Computed values

At the GGA-PBEsol level, Y3HfAl8 [P3m1] shows an elastic stiffness constant C33 of 163.3 GPa, an elastic stiffness constant C44 of 71.77 GPa, a ν_VRH of 0.191, a longitudinal sound velocity v_l (polycrystalline) of 6.245 km/s, a S-wave velocity of the polycrystalline material of 3.861 km/s and a Debye characteristic temperature from elastic data of 474.4 K.